{"formula": "TiI4 + HBr → TiBrI3 + HI (gas-phase protonolysis)", "xc": "ωB97X-D3(BJ)", "reaction entropy at 298 K and 1 bar [J/(mol K)]": 13.9, "zero-point contribution to the reaction enthalpy [kJ/mol]": -1.3}
{"formula": "bare (010) surface of NiSi (space group Pnma, b < a and b < c)", "case": "C atom (bonded to 3 H and N) of intact adsorbed MeNH2, coverage 0.89 × 10¹⁴ cm⁻²", "xc": "r2SCAN+rVV10", "remark": "the thin slab distorts; the surface is metastable, as it has a lower form", "bond length C-H [Å]": 1.09, "bond length C-N [Å]": 1.48, "height above the adsorbate-free surface's top heavy atom [Å]": 2.9}